DFT results

formula & symmetry & system & method & remark & net moment [μB/atom] \\
\hline
MnRhPtZn & F-43m & - & HSE06 & - & 1.22 \\
L12 VNi3 & Pm-3m & - & r2SCAN & - & 0.27 \\
Co₂Fe₃ & C2/m & biaxially strained by -1.2% in the (001) plane & N12 & - & 2.16 \\
La₂Mn₂O₃Te₂ & I4/mmm & biaxially strained by -1.6% in the (100) plane & PBEsol & - & 0.00 \\
Pb₂VO₄ & I4/mmm & constrained to the Ba₂VO₄ lattice & r2SCAN & - & 0.14 \\
CoPt4Ni & P4/mmm & +2.25% uniaxial strain along [100] & PBEsol & - & 0.67 \\
TlFeB₂O₆ & R3̄ & - & PBEsol & not the ground state & 0.50 \\
MnCdSe₂ & R3̄m & constrained to the MnHgSe₂ lattice & HSE06 & - & 0.79 \\